| Formula | Symmetry | System | Method | Result |
|---|---|---|---|---|
| WSe2 | - | sheet, two layers, turned 180°, Se over Se | DFT-LDA | ionization potential 5.37 eV |
| Cd₂Cs₂Br₃Cl₃ | R3̄m | 2 + 2 superlattice | PET-MAD-S 1.6 (machine-learned potential) | formation energy -1.69 eV per atom |
| GaInS₂ | - | sheet, two layers, turned 180°, S over a hollow | rev-vdW-DF2 | computed band gap E_g 1.31 eV |
| Ni2Pt2GeSi3 | Pm | 1 + 1 superlattice | GGA-PBEsol | density of states within about 0.4 eV of the Fermi energy 0.324 states/eV per atom |